First-principles data

Crystal & Symmetry & System & Method & Remark & Result \\
\hline
the reaction CH3N(CH2)NH2* → CH2N(CH2)NH2* + H* on Ir(111) & - & - & rev-vdW-DF2 & this method missed its lab check & activation energy (E$_{a}$) relative to the adsorbed reactant state 0.75 eV \\
gaseous HfCpMe2 & - & name: (cyclopentadienyl)dimethylhafnium & ωB97M-V//ωB97X-D3(BJ) & - & energy change of the cation on relaxation from the neutral geometry -0.27 eV; energy change on structural relaxation of the anion after vertical electron attachment -0.02 eV \\
gaseous ScCp3 & - & name: tris(cyclopentadienyl)scandium & ωB97M-V without VV10//ωB97X-D3(BJ) & not checked against measurements & isotropic static electronic polarizability 27.8 Å³ \\
2H-tungsten(IV) selenide & - & aluminum substituting for tungsten (Al$_{W}$) & DFT-HSE06 & not checked against measurements & charge-state transition level (0/-1) referenced to the VBM 0.53 eV; charge-state transition level (0/-1) under the CBM 0.98 eV; charge-state transition level (-1/-2) referenced to the VBM 1.05 eV; charge-state transition level (-1/-2) under the CBM 0.46 eV \\
surface decomposition of NH$_{3}$* to NH$_{2}$* + H* on the Al termination of θ-CuAl$_{2}$(001) & - & - & rev-vdW-DF2 & not checked against measurements & reaction energy E$_{rxn}$, non-interacting separate adsorbates -0.43 eV \\
the gas-phase dissociative ionization e⁻ + RuCpEt(CO)2 → RuEt(CO)2⁺ + Cp + 2 e⁻ & - & - & B2GP-PLYP-D3(BJ)//ωB97X-D3(BJ) & not checked against measurements & E$_{th}$ (thermochemical, 0 K) 11.14 eV \\
a free-standing (0001) film of 6 cation layers cut from wurtzite (P63mc) AlN & - & 2×2 cell, with 3 × (OH⁻ added on the positive face and H⁺ added on the negative face) per 33 Å² cell & one-shot HSE06 on r²SCAN+rVV10 orbitals and geometries & not checked against measurements; sensitive to the arrangement of H; the k-mesh can miss a band edge & ionization potential of the positively poled surface 6.02 eV; ionisation potential at the negatively polarised face 4.41 eV; electron affinity (EA) on the face with positive polarisation charge 2.43 eV; EA of the negatively polarized surface 0.81 eV; computed band gap (counting any surface states) 3.59 eV \\
zinc blende AlN with Mg on 12.5% of the cation sites and Hf on 12.5% of the cation sites & - & stress-free, one quasi-random Al36Mg6Hf6N48 cell & r²SCAN+rVV10 & not checked against measurements & total energy difference with respect to the wurtzite phase 52.2 meV per formula unit \\
one molecule of O$_{2}$ on a suspended monolayer h-BN membrane lacking one nitrogen atom and the three atoms bonded to it (all 6 pore-rim atoms replaced by oxygen) & - & translocation transition state & HSE06-D3(BJ) on r²SCAN+rVV10 geometries & - & magnetic moment from the integrated net spin density 2 μ_B; computed E$_{gap}$(Γ) for a sheet supercell of 68 atoms 5.01 eV \\
Si (elemental silicon) & Fd$\bar{3}$m & titanium interstitial at the extrinsic Frank partial, Burgers vector 1/3⟨111⟩, line along ⟨110⟩, fault plane (111), core structure: 5/7 ring, with every atom fourfold, one defect per 15.4 Å of line & DFT-r2SCAN & this method missed its lab check & binding energy to the dislocation in charge state +1 (positive = attractive) 0.61 eV; binding energy to the dislocation in charge state 0 (positive = attractive) 0.97 eV \\
α-Al2O3 & R-3c & Cl on O's site next to Ge on Al's site, charge 0, atom: Cl with 3 Al at 2.13 to 2.24 Å, 1 Ge at 2.46 Å and 5 O at 2.70 to 2.74 Å, part of the defect & HSE06 ΔSCF on r²SCAN geometries & such values missed their lab check, which had only other elements & Cl 2p core-level shift with respect to Cl_O in the +1 charge state -1.01 eV \\
a shorted capacitor of polar (Pca21) Hf0.5Zr0.5O2 (111) between Ru(0001) electrodes & - & 6 cation planes thick, ordered alloy, hcp Ru strained to fit the film, abrupt single-domain model, polarization counted from cubic fluorite, with 1/2 F added for each outermost cation at its top interface, polarized away from the top interface & r²SCAN+rVV10 & the same calculation in HSE06 missed its lab check & Schottky barrier for electrons Φ$_{Bn}$ (P away from the contact) 1.76 eV; electron injection barrier at the electrode to which the polarization points 2.06 eV; E$_{F}$ − E$_{V}$ at the interface that the polarisation points away from 2.85 eV; hole barrier height for polarization directed toward the interface 2.55 eV \\
reaction of adsorbed Ta(CH$_{3}$)$_{2}$ with adsorbed H to form adsorbed Ta(CH$_{3}$) and CH$_{4}$ on the N-terminated (10$\bar{1}$1) surface of ε-TaN & - & - & rev-vdW-DF2 & the saddle is only one stage's, and another may be higher; DFT didn't follow the whole path & Ta-C bond length in the transition state (breaking bond) 2.34 Å; forming C-H bond distance at the TS 1.43 Å; absolute value of the transition-state imaginary frequency, frozen slab 1024 cm^-1; net QTAIM charge on the adsorbate in the transition state 0.59 e; ZPE difference between transition state and initial state -0.04 eV \\
dissociative electron ionisation of isolated Au(NH$_{3}$) (products: Au, NH$_{3}$⁺, 2 e⁻) & - & - & PBE0-D3(BJ)//ωB97X-D3(BJ) & not checked against measurements & E$_{th}$ (thermochemical, 0 K) 10.55 eV \\
clean Ru(0001) surface & - & tricarbonyl(1,3-cyclohexadiene)ruthenium adsorbed on a full inhibitor layer of 3-hexyne (bound by hexyne → C6H9* + ½ H2; 3.2 per nm²), less one molecule per cell,, surface cell area 1.57 nm² & transition-state theory on optB88-vdW//r²SCAN+rVV10 & not checked against measurements; it binds more strongly between the inhibitors; with estimated vibrations & lg(k$_{des}$/s⁻¹), molecular desorption, T = 150 °C 10.9; lg(k$_{des}$/s⁻¹), molecular desorption, T = 250 °C 12.3 \\
gaseous Ti(OEt)2 & - & name: diethoxotitanium & ωB97M-V//ωB97X-D3(BJ) & the singlet is spin-contaminated, so the true gap is probably about twice this & ΔE$_{elec}$(singlet − triplet) 0.29 eV \\
an isolated pair of neutral Mg and Hf atoms & - & lowest electronic state found, head-on collision, by centre-of-mass energy & scalar-relativistic MP2 & not checked against measurements; lacks spin-orbit coupling, which matters here; less sure, as one determinant describes the pair poorly & closest-approach distance at 1 eV 2.424 Å \\
individual W adatom on Cu(100) at +3% (tensile) in-plane biaxial strain & - & - & DFT-PBEsol & not checked against measurements; the adatom is metastable, as it's lower once it enters or rearranges the surface; functionals disagree on its spin & E$_{a}$ for hopping along the fast-diffusion direction 0.899 eV; exchange diffusion barrier with a surface atom 0.211 eV \\
fluorinated monoclinic HfO2(-111), with 18.3 F per nm² & - & intact adsorbed hexafluoroacetylacetone (enol), coverage 0.76 per nm² & r²SCAN on r²SCAN+rVV10 geometries & the surface is metastable, as it has a lower form; a bond of the surface opens & change in vacuum level on adsorption (after minus before) -0.58 eV \\
InGaZnO$_{4}$ quenched into the amorphous state at 3 K ps⁻¹ & - & O atom (bonded to 2 In, 1 Ga and 1 Zn; 3.91 Å from the defect) at an O vacancy holding one H (charge +1; as H on metal; the missing O was bonded to 2 Ga and 1 Zn; nearest metals Ga at 1.7 Å, Zn at 1.8 Å, Ga at 2.1 Å, Zn at 3.6 Å and In at 3.6 Å) & DFT-r2SCAN & such values missed their lab check; a learned potential made the glass; includes a lasting rearrangement of the glass & C_Q (e²qQ/h) of ¹⁷O -2.33 MHz; asymmetry parameter of the nuclear quadrupole interaction 0.72 \\
overlayer of H atoms on hexagonal MoSi$_{2}$(10$\bar{1}$1) (Si termination) & - & supercell area of 1.07 nm² & r²SCAN+rVV10//rev-vdW-DF2 & not checked against measurements & mean reaction energy per adsorbate for forming the adlayer from H$_{2}$(g), at 16.9 nm⁻² -0.28 eV; mean reaction energy per adsorbate for forming the adlayer from H$_{2}$(g), at 20.6 nm⁻² -0.18 eV \\
amorphous phase of In-Ga-Zn-O with 1:3:6 cation stoichiometry & - & O atom (bonded to 3 Ga; 2.83 Å from the defect) at an O vacancy holding one H (charge -1; as H on metal; the missing O was bonded to 1 Ga and 3 Zn; nearest metals Ga at 1.7 Å, Zn at 2.0 Å, Zn at 2.7 Å, Zn at 3.1 Å and Zn at 3.2 Å) & DFT-r2SCAN & not checked against measurements; a learned potential made the glass; it may ionize in a larger cell; metals trap two of the electrons, and in HSE06 such forms are almost never as stable as charge +1; without the cell's charged background, about 0.2 eV higher per unit of positive charge; with the core hole its sign may differ & initial-state O 1s core-level binding energy shift relative to the O average in the defect-free film 0.69 eV; ΔE$_{B}$(O 1s, initial state) with respect to the same site in the defect-free cell -0.07 eV \\
additional aluminum atom in the amorphous SiO$_{2}$ matrix & - & electron chemical potential at midgap & PBEsol on r²SCAN geometries & not checked against measurements; a learned potential made the glass & most stable charge state 1 e \\
Ni2Al3 & P-3m1 & O trapped at a vacancy of Al, the lowest of the inequivalent Al sites & RPBE on rescaled r²SCAN geometries & not checked against measurements; includes the vacancy's move to another kind of site & log10 of the vacancy-to-host-atom ratio at which half of the oxygen is trapped at 100 °C -9.5; log10 of the vacancy-to-host-atom ratio at which half of the oxygen is trapped at 400 °C -5.4; log10 of the vacancy-to-host-atom ratio at which half of the oxygen is trapped at 800 °C -3.5 \\
gaseous InH(OMe)2⁺ & - & doublet, rearranged, cation of: hydridodimethoxoindium & ωB97X-D3(BJ) & - & zero-point energy 2.397 eV \\
a-SiO$_{2}$ functionalized with OH at 4.1 groups/nm² & - & C atom (in CH3; bonded to 3 H, and to O of the surface) of reacted CH2 (turned into CH3 (with H from the slab, on O)), surface concentration Γ = 0.69 nm⁻² & r²SCAN on r²SCAN+rVV10 geometries & one small patch, and a learned potential made the glass; the surface is metastable, as it has a lower form; other products may be lower & C Bader charge (ground state) 0.47 e; Bader charge of C with the core hole (hole charge included) -0.58 e; adsorbate's uptake of Bader electrons in response to core ionisation (overstates the charge transfer) 0.58 \\
amorphous In-Ga-Zn oxide (In:Ga:Zn = 1:4:1) & - & Ga atom (neighbours O at 1.78, 1.82 and 1.83 Å; nearest metal Ga at 3.18 Å; 2.06 Å from the defect) at an O vacancy (charge +1; the missing O was bonded to 3 Ga; nearest metals Ga at 1.7 Å, Ga at 2.1 Å, Ga at 2.4 Å, Ga at 3.4 Å and In at 3.6 Å) & LAK on r²SCAN geometries & not checked against measurements; a learned potential made the glass; the isotropic part lacks core polarization; this form is never the stable one in HSE06 & ⁶⁹Ga Fermi-contact hyperfine constant 834 MHz; ⁶⁹Ga hyperfine tensor principal component with the smallest absolute value 791 MHz; ⁶⁹Ga hyperfine coupling A$_{yy}$ (intermediate-magnitude principal value) 792 MHz; ⁶⁹Ga hyperfine principal value (largest in magnitude) 919 MHz \\
amorphous phase of In-Ga-Zn-O with 3:1:1 cation stoichiometry & - & O atom (bonded to 3 In; 1.73 Å from the defect) at interstitial H (charge +1; as a hydroxyl; nearest metals Zn at 2.4 Å, In at 2.6 Å, Ga at 2.7 Å, In at 3.1 Å and In at 3.1 Å) & HSE06 on r²SCAN geometries & such values missed their lab check; a learned potential made the glass; the sign means little, as η is near 1 & C_Q (e²qQ/h) of ¹⁷O -2.91 MHz \\
bare Mo(110) & - & reaction OMe* + H* → MeOH (ligand's removal by adsorbed hydrogen; following MeOH → OMe* + H*), 1.12 nm² cell & RPBE//r²SCAN+rVV10 & not checked against measurements & reaction energy to the separated products 1.55 eV; energy of reaction to the adsorbed products (desorption not included) 1.41 eV; desorption energy of the gas-phase product 0.14 eV \\
α-PbO$_{2}$-type TiO$_{2}$ supercell (12 formula units) containing 1 Be on the Ti sublattice and 1 oxygen vacancy & - & minimum-energy configuration among those examined, at zero applied stress & DFT-PBEsol & the same calculation in r2SCAN+rVV10 missed its lab check; these methods wrongly put other TiO2 phases below rutile; the α-PbO2-type cell's phonons weren't tested & total energy referenced to the rutile polymorph -3.5 meV per formula unit \\
CHCHCHCCH* → CHCHCCH* + CH* on the Ni/Si-terminated NiSi(010) surface (b < a < c) & - & - & r²SCAN+rVV10//rev-vdW-DF2 & the same calculation in rev-vdW-DF2 missed its lab check & activation energy (E$_{a}$) relative to the adsorbed reactant state 1.40 eV \\
rock-salt MgO with 1 Sr for Mg in 16 formula units & - & stress-free, space group Im-3m, pseudocubic axes a ≤ b ≤ c & DFT-PBEsol & the same calculation in r2SCAN+rVV10 missed its lab check & a-axis soft-mode frequency 249 cm^-1; wavenumber of the soft transverse optical phonon polarised along b 249 cm^-1; soft-mode wavenumber along c 249 cm^-1; fraction of the a-axis ionic permittivity due to the soft mode 0.17; fraction of the b-axis ionic permittivity due to the soft mode 0.17; soft-mode fraction of the ionic dielectric constant along c 0.17 \\